First-principles data

We ran DFT (r2SCAN) on the 12 non-hydroxyl O atoms (those within 4 Å of the defect) at interstitial H (charge -1; as a hydroxyl; nearest metals Ga at 2.5 Å, In at 2.7 Å, In at 2.9 Å, In at 2.9 Å and Zn at 3.0 Å) in non-crystalline InGaZnO4 (remark: not checked against measurements; a learned potential made the glass; it may ionize in a larger cell; metals trap two of the electrons, and in HSE06 such forms are almost never as stable as charge +1; includes a lasting rearrangement of the glass; without the cell's charged background, about 0.2 eV higher per unit of positive charge) and found that its average defect-induced change in the initial-state O 1s binding energy of the same atoms is 0.09 eV.